Calculated properties

RPBE against the same mixture run on BePO3F (R3, no. 146), compare: mixture finished: energy in RPBE above the mixture of its competing phases = 5 meV per atom
RPBE against the same mixture run on Sr(OH)F·H2O (Pmc21, no. 26), compare: mixture finished: energy in RPBE above the mixture of its competing phases = 31 meV per atom
RPBE against the same mixture run on Rb2Sc2SnSe5 (P21/m), compare: mixture finished: energy in RPBE above the mixture of its competing phases = -18 meV per atom
RPBE against the same mixture run on ZrPtSi (Pnma), compare: mixture finished: energy in RPBE above the mixture of its competing phases = -112 meV per atom
RPBE against the same mixture run on In2Sn7 (R-3m, no. 166), compare: mixture finished: energy in RPBE above the mixture of its competing phases = 74 meV per atom
RPBE against the same mixture run on Sr2Hf2Ta2O11 (P-1), compare: mixture finished: energy in RPBE above the mixture of its competing phases = 33 meV per atom
RPBE against the same mixture run on BaPd4Ge4 (I422), compare: mixture finished: energy in RPBE above the mixture of its competing phases = 30 meV per atom
RPBE against the same mixture run on LaY2Ge6 (P-4m2, no. 115), compare: mixture finished: energy in RPBE above the mixture of its competing phases = 33 meV per atom
RPBE against the same mixture run on Sc3TlB (Pm-3m), compare: mixture finished: energy in RPBE above the mixture of its competing phases = 64 meV per atom
RPBE against the same mixture run on Sr5Sm2O8 (P-3m1, no. 164), compare: mixture finished: energy in RPBE above the mixture of its competing phases = 66 meV per atom
RPBE against the same mixture run on Hf3Ni3Sb4 (I-43d, no. 220), compare: mixture finished: energy in RPBE above the mixture of its competing phases = 27 meV per atom
RPBE against the same mixture relaxed again run on CaMnTc2O6 (R3, no. 146), compare: mixture finished: energy in RPBE above the mixture of its competing phases = 91 meV per atom
RPBE against the same mixture run on Sc3CNF2 (P21/m, no. 11), compare: mixture finished: energy in RPBE above the mixture of its competing phases = 14 meV per atom
RPBE against the same mixture run on LiNiPO4·3H2O (P3, no. 143), compare: mixture finished: energy in RPBE above the mixture of its competing phases = 40 meV per atom
RPBE against the same mixture run on Sm3Pd3Bi4 (I-43d, no. 220), compare: mixture finished: energy in RPBE above the mixture of its competing phases = 84 meV per atom
RPBE against the same mixture run on rock salt niobium(IV) carbide, compare: mixture finished: energy in RPBE above the mixture of its competing phases = 33 meV per atom
RPBE against the same mixture run on YPt2Pb (P63/mmc, no. 194), compare: mixture finished: energy in RPBE above the mixture of its competing phases = 77 meV per atom
RPBE against the same mixture run on Ni3SiSe (P21/m, no. 11), compare: mixture finished: energy in RPBE above the mixture of its competing phases = 31 meV per atom
RPBE against the same mixture run on Li4In (R-3m, no. 166), compare: mixture finished: energy in RPBE above the mixture of its competing phases = 2 meV per atom
RPBE against the same mixture run on Ta11W3Pt2Se2 (P4mm, no. 99), compare: mixture finished: energy in RPBE above the mixture of its competing phases = 53 meV per atom
RPBE against the same mixture run on NaNi2GeO6 (C2/m, no. 12), compare: mixture finished: energy in RPBE above the mixture of its competing phases = -34 meV per atom
RPBE against the same mixture run on ZrOsP (P-62m, no. 189), compare: mixture finished: energy in RPBE above the mixture of its competing phases = 24 meV per atom
RPBE against the same mixture run on calcium monoaluminate (CaAl2O4) (P21/m, no. 11), compare: mixture finished: energy in RPBE above the mixture of its competing phases = 49 meV per atom
RPBE against the same mixture run on Ru7B3 (P63mc, no. 186), compare: mixture finished: energy in RPBE above the mixture of its competing phases = 56 meV per atom
RPBE against the same mixture run on LiAlC (Pnma), compare: mixture finished: energy in RPBE above the mixture of its competing phases = 19 meV per atom
RPBE against the same mixture run on Y3Fe2Al3O12 (Ia-3d), compare: mixture finished: energy in RPBE above the mixture of its competing phases = 39 meV per atom
RPBE against the same mixture run on Ba2BC2N2(CN) (Cm, no. 8), compare: mixture finished: energy in RPBE above the mixture of its competing phases = 312 meV per atom
RPBE against the same mixture run on CaNi3In2 (P6/mmm), compare: mixture finished: energy in RPBE above the mixture of its competing phases = -1 meV per atom
RPBE against the same mixture run on TaNCl (Pmmn, no. 59), compare: mixture finished: energy in RPBE above the mixture of its competing phases = 58 meV per atom
RPBE against the same mixture run on KBaNbO4 (C2/m, no. 12), compare: mixture finished: energy in RPBE above the mixture of its competing phases = -42 meV per atom
RPBE against the same mixture run on YBeScO4 (Pnma, no. 62), compare: mixture finished: energy in RPBE above the mixture of its competing phases = 13 meV per atom
RPBE against the same mixture run on CsInTe3 (P21/c, no. 14), compare: mixture finished: energy in RPBE above the mixture of its competing phases = -34 meV per atom